compound & symmetry & system & theory & volume per atom [Å³/atom] \\
\hline
Ga$_2$TlKCs & I4/mmm, No. 139 & - & r2SCAN meta-GGA & 33.4 \\
MgCuYS$_3$ & Cmcm, No. 63 & - & r2SCAN+rVV10 & 17.9 \\
Ru$_4$NaO$_8$ & I4/m, No. 87 & - & r2SCAN meta-GGA & 10.5 \\
Sc6SnB10 & P-6m2 & no spin & DFT (PBE) & 11.5 \\